Compound; Case; Method; Principal ¹⁷O hyperfine value (smallest in size) [MHz]; Principal ¹⁷O hyperfine value (middle in size) [MHz]; Principal ¹⁷O hyperfine value (largest in size) [MHz]; Core-polarization part of the isotropic ¹⁷O hyperfine coupling [MHz]
monoclinic HfO2; scandium atom occupying a hafnium lattice site neighboring a tungsten atom occupying a hafnium lattice site (ScHf–WHf), charge 0, spin 1/2, about C1 symmetry, nucleus: O with 1 W at 1.90 Å, 1 Hf at 2.10 Å and 1 Sc at 2.26 Å, 1.9 Å from the atom with the most spin; hybrid DFT (HSE06); 5.42; 8.19; -12.2; 2.49